First-principles data

At the r2SCAN with the RPA's correction level, a neutral Cu vacancy in Cu2MgSnS4 (I-42m) shows an energy of a vacancy of Cu with the RPA's correction of 1.02 eV. At the r2SCAN with the RPA's correction level, a neutral vacancy on the Cu sublattice in sulvanite VCu3S4 shows an energy of a vacancy of Cu with the RPA's correction of 1.55 eV. According to r2SCAN with the RPA's correction, a neutral Cu vacancy in CuInSiS4 (I-4) has an energy of a vacancy of Cu with the RPA's correction of 1.47 eV. According to r2SCAN+rVV10 with the RPA's correction, a neutral vacancy on the Cu sublattice in chalcopyrite copper gallium telluride has an energy of a vacancy of Cu with the RPA's correction of 0.47 eV.